Calculated properties

According to rev-vdW-DF2, an ordered monolayer of the carboxylic acid C13H26O2 (R-COOH → RCOO* + ½ H2, R = dodecyl) on bare Cu(111) (5.21 molecules per nm², 2 per cell) (remark: this kind of calculation missed its lab check; such tilts were far too large) has a mean tilt of the tails from the surface normal of 25 degrees.

According to rev-vdW-DF2, an ordered monolayer of the thiol C4H10S (R-SH → RS* + ½ H2, R = butyl) on clean Ir(111) (4.49 molecules per nm², 2 per cell) (remark: this kind of calculation missed its lab check; such tilts were far too large) has a mean tilt of the tails from the surface normal of 39 degrees.

At the rev-vdW-DF2 level, an ordered monolayer of the thiol C12H10S (R-SH → RS* + ½ H2, R = biphenyl-4-yl) on clean Pt(111) (5 molecules per nm², 2 per cell) (remark: this kind of calculation missed its lab check; such tilts were far too large) shows a mean tilt of the tails from the surface normal of 16.5 degrees.

According to rev-vdW-DF2, an ordered monolayer of the thiol C6H6S (R-SH → RS* + H*, R = phenyl, H* on a surface anion) on bare α-Al2O3(0001) (5.11 molecules per nm², 2 per cell) (remark: this kind of calculation missed its lab check; such tilts were far too large) has a mean tilt of the tails from the surface normal of 21 degrees.